Computed values

Fe_Ga point defect close to the interface of amorphous Al2O3 on amorphous InGa3Zn2O8, 0.4 Å into the amorphous InGa3Zn2O8 from interface 1, at a site bonded to 4 O
functional: HSE06 hybrid DFT
remark: one site in one model; this method missed its lab check
A_iso(57Fe) of the atom with the highest spin population, q = -1: -27.6 MHz